First-principles data

Formula & Symmetry & Theory & Result \\
\hline
K$_{3}$Ta$_{2}$O$_{7}$ & I4/mmm & DFT-r2SCAN & density 5.66 g/cm³; energy above competing phases 63 meV/atom; cohesive energy 5.79 eV/atom; states at Fermi level 0.17 per eV per atom \\
CaCu$_{2}$O$_{4}$ & I4$_{1}$/amd & r2SCAN+U & density 4.23 g/cm³; energy above competing phases 132 meV/atom \\
CaCoF$_{6}$ & R$\bar{3}$ & r2SCAN+U+rVV10 & density 3.52 g/cm³; energy above competing phases -38 meV/atom \\
Al2Ge4O10(O2) & P-1 & r2SCAN+rVV10 & density 3.94 g/cm³; energy above competing phases 141 meV/atom; cohesive energy 5.29 eV/atom \\
Li$_{2}$HgPb & Fm$\bar{3}$m & r2SCAN+rVV10 & density 9.13 g/cm³; cohesive energy 2.10 eV/atom; states at Fermi level 0.309 per eV per atom \\
Mg$_{4}$Pt$_{2}$GaGe & P$\bar{6}$m2 & DFT-r2SCAN & density 7.41 g/cm³; energy above competing phases -10 meV/atom; cohesive energy 3.79 eV/atom; states at Fermi level 0.15 per eV per atom \\
DyNi2Ga & Pnma & DFT-r2SCAN & density 9.23 g/cm³; energy above competing phases 43 meV/atom; states at Fermi level 0.63 per eV per atom \\
zinc-blende FeN & F-43m & DFT-PBEsol & density 6.38 g/cm³; energy above competing phases -158 meV/atom; states at Fermi level 0.62 per eV per atom \\